First-principles data

| compound | case | method | remark | result |
|---|---|---|---|---|
| Ru (0001), bare | reaction [C5H7O2]* + HfCp2Cl2 → Cl* + [C5H7O2]Hf(C5H5)2Cl* (HfCp2Cl2 = dichlorobis(cyclopentadienyl)hafnium) at a full inhibitor layer of acetylacetone (enol) (bound by Hacac → C5H7O2* + ½ H2; 2.5 per nm²), 1.57 nm² cell | optB88-vdW//r²SCAN+rVV10 | not checked against measurements | ΔE, separated reactants → adsorbed products -1.22 eV |
| *MoCl2 → *MoCl + *Cl on Mo(110) predosed with chlorine to 7.1 atoms nm⁻² | 1.12 nm² cell | r²SCAN+rVV10//rev-vdW-DF2 | this method puts whole depositions too far uphill; the layer rearranges into a higher form than its reference, and a lower one may exist | reaction energy at infinite separation of the adsorbed species -0.17 eV |
| surface reaction CH2CH(ads) + O(ads) → C2H2(ads) + OH(ads) on Rh(211) | - | RPBE//rev-vdW-DF2 | not checked against measurements | reaction energy at infinite separation of the adsorbed species -0.25 eV |
| α-cristobalite SiO2(101) terminated by 4.9 non-geminal single silanol groups per nm² | reaction O-SiH2(NEt2)* → O-SiH3* + EtN=CHMe (β-hydride elimination; following O-H* + SiH2(NEt2)2 → O-SiH2(NEt2)* + HNEt2; the grafted Si is bonded to one O of the surface), 1.63 nm² cell | rev-vdW-DF2//r²SCAN+rVV10 | not checked against measurements | ΔE_rxn (separated products) 1.97 eV; ΔE_rxn (separated products, best site found) 1.95 eV; surface reaction energy excluding product desorption 1.25 eV; desorption energy of the volatile product 0.73 eV |